{"formula": "γ-AgMgSb", "xc": "r2SCAN", "remark": "without LO-TO splitting", "highest-frequency Γ mode without LO–TO splitting [cm⁻¹]": 171}
{"formula": "Ni2PtCo", "sg": "Pmmm", "xc": "EAM (force field)", "lowest ω_opt(Γ) (< 0 if imaginary) [cm⁻¹]": 89.67}
{"formula": "NbHfPb2O6", "sg": "P4/mmm", "case": "biaxially strained by -1.5% in the (001) plane", "xc": "optB88-vdW", "DOS within ~0.2 eV of EF [states/eV per atom]": 0.373, "mean biaxial stress (tension positive) [GPa]": -5.702}
{"formula": "Al2SeS", "sg": "Pmn21", "case": "uniaxially strained by -0.8% along [100]", "xc": "LDA", "remark": "doubtful: it relaxed to a cell whose proportions differ from the given one's by over 8%", "calculated band-gap energy [eV]": 1.65}
{"formula": "SiGe", "sg": "P63mc", "case": "biaxially strained by -3% in the (0001) plane", "measured": "Si0.5Ge0.5 (alloy, amorphous): optical gap 1.45 eV (film, hydrogenated a-Si,Ge:H, about 50 at.% Ge, glow discharge, Tauc plot)", "xc": "PBE0", "calculated band-gap energy [eV]": 1.40}
{"formula": "BiGa2AlP4", "sg": "Pm", "xc": "GFN1-xTB (tight binding)", "mean atomic volume [Å3/atom]": 22.9}
{"formula": "Sn2CuAuPt4", "sg": "Amm2", "xc": "PBEsol", "DOS within ~0.2 eV of EF [states/eV per atom]": 0.360}
{"formula": "LaYO3", "sg": "P3m1", "case": "-2.4% biaxial strain in the (0001) plane", "xc": "PET-OMat-S (machine-learned potential)", "E(ε) − E(0) [meV/atom]": 14.09, "mean biaxial stress (tension positive) [GPa]": -6.288}
{"formula": "In2Sb2SeTe5", "sg": "Cm", "xc": "r2SCAN+D3(BJ)", "remark": "doubtful: it includes the strain energy of another functional's geometry", "formation enthalpy [eV per atom]": -0.28}
{"formula": "Sn2SiGeO8", "sg": "Pmmm", "xc": "LAK", "mh* (harmonic average over directions) [m_e]": 1.483}
{"formula": "In4P3As", "sg": "Amm2", "xc": "PBEsol", "mean atomic volume [Å3/atom]": 26.1}
{"formula": "SiSI2", "sg": "C2/m", "case": "at the lattice parameters of SiSeI2", "xc": "r2SCAN", "DOS within ~0.2 eV of EF [states/eV per atom]": 0.420}